DFT results

When heavily tin-doped 3C-SiC (F-43m) with 0.926% carbon-site substitution (4.5×10²⁰ cm⁻³) (periodic array of neutral dopants, at the undoped r2SCAN lattice, no spin-orbit coupling) is calculated with LAK on r2SCAN geometries (remark: not checked against measurements), the shift with doping of the lowest-lying state of the split conduction band minimum (CBM) is -0.126 eV, the spectral weight (split conduction band edge, lowest level) is 32 %, the doping-induced shift of the second-lowest level of the split conduction band edge is 0.028 eV and the spectral weight (split conduction band edge, 2nd-lowest level) is 66 %.
We ran LAK on r2SCAN geometries on Ge (Fd-3m) with N on 1.85% of the Ge sites (8.1×10²⁰ cm⁻³) (periodic array of neutral dopants, at the undoped r2SCAN lattice, no spin-orbit coupling, conduction band edge taken at L) (remark: not checked against measurements; the conduction band edge is ill-defined) and found that its shift with doping of the lowest-lying state of the split conduction band minimum (CBM) is -0.793 eV, its spectral weight (split conduction band edge, lowest level) is 27 %, its doping-induced shift of the second-lowest level of the split conduction band edge is 0.203 eV and its spectral weight (split conduction band edge, 2nd-lowest level) is 70 %.
We ran r2SCAN on As-site-doped GaAs (F-43m) with 6.9×10²⁰ N atoms per cm³ (3.12% of that sublattice) (periodic array of neutral dopants, at the undoped r2SCAN lattice, no spin-orbit coupling) (remark: not checked against measurements) and found that its shift with doping of the lowest-lying state of the split conduction band minimum (CBM) is -0.566 eV, its spectral weight (split conduction band edge, lowest level) is 57 %, its doping-induced shift of the second-lowest level of the split conduction band edge is 0.289 eV and its spectral weight (split conduction band edge, 2nd-lowest level) is 34 %.
When heavily phosphorus-doped 3C-SiC (F-43m) with 1.56% carbon-site substitution (7.6×10²⁰ cm⁻³) (periodic array of neutral dopants, at the undoped r2SCAN lattice, no spin-orbit coupling) is calculated with HSE06 on r2SCAN geometries (remark: not checked against measurements), the shift with doping of the lowest-lying state of the split conduction band minimum (CBM) is -0.214 eV, the spectral weight (split conduction band edge, lowest level) is 33 %, the doping-induced shift of the second-lowest level of the split conduction band edge is -0.030 eV and the spectral weight (split conduction band edge, 2nd-lowest level) is 67 %.